1. gas-phase dissociative electron attachment e⁻ + SiMe(OH)2 → SiMe(OH)⁻ + OH: B2GP-PLYP-D3(BJ)//ωB97X-D3(BJ) (remark: not checked against measurements) thermochemical threshold energy at 0 K 3.95 eV
2. gas-phase ion-pair formation e⁻ + PH2(tBu) → PH2⁻ + tBu⁺ + e⁻: ωB97M-V//ωB97X-D3(BJ) (remark: not checked against measurements) thermochemical threshold energy at 0 K 8.17 eV
3. dissociative electron attachment to gas-phase CHClI yielding Cl⁻ and CHI: r²SCAN-D4//ωB97X-D3(BJ) (remark: not checked against measurements; a ground state's spin is unsure) thermochemical threshold energy at 0 K 0.42 eV
4. RuF(OH)⁻ + F dissociation channel of electron attachment to an isolated RuF₂(OH) molecule: PBE0-D3(BJ)//ωB97X-D3(BJ) (remark: not checked against measurements) thermochemical threshold energy at 0 K 1.91 eV
5. dissociative electron attachment to gas-phase WHCl$_{4}$ yielding Cl⁻ and WHCl$_{3}$: B2GP-PLYP-D3(BJ)//ωB97X-D3(BJ) (remark: not checked against measurements) thermochemical threshold energy at 0 K -0.52 eV
6. gas-phase dissociative electron attachment e⁻ + i-C3F7OCH3 → CH3OC(CF3)2 + F⁻, parent molecule: heptafluoroisopropyl methyl ether: r²SCAN-D4//ωB97X-D3(BJ) (remark: not checked against measurements) thermochemical threshold energy at 0 K 1.29 eV
7. electron-induced loss of a singly charged bromine cation from gas-phase SiHBr$_{3}$ leaving neutral SiHBr$_{2}$ and 2 free electrons: r²SCAN-D4//ωB97X-D3(BJ) (remark: not checked against measurements) thermochemical threshold energy at 0 K 15.60 eV
8. the gas-phase dissociative electron attachment e⁻ + SiCl(NHMe) → SiCl + NHMe⁻: PBE0-D3(BJ)//ωB97X-D3(BJ) (remark: not checked against measurements) thermochemical threshold energy at 0 K 3.88 eV
9. the gas-phase dissociative electron attachment e⁻ + CuCp(OH2) → Cu(OH2)⁻ (as loosely held pieces) + Cp: r²SCAN-D4//ωB97X-D3(BJ) (remark: not checked against measurements) thermochemical threshold energy at 0 K 1.55 eV
10. gas-phase negative ion formation via e⁻ + SiOBr$_{2}$ → SiBr$_{2}$⁻ + O: r²SCAN-D4//ωB97X-D3(BJ) (remark: not checked against measurements) thermochemical threshold energy at 0 K 4.01 eV
11. the gas-phase dissociative ionization e⁻ + TiH2F2 → TiHF2⁺ + H + 2 e⁻: PBE0-D3(BJ)//ωB97X-D3(BJ) (remark: not checked against measurements) thermochemical threshold energy at 0 K 11.26 eV
12. the gas-phase dissociative ionization e⁻ + CdMe2 → CdMe + CH3⁺ + 2 e⁻: PBE0-D3(BJ)//ωB97X-D3(BJ) (remark: not checked against measurements) thermochemical threshold energy at 0 K 12.58 eV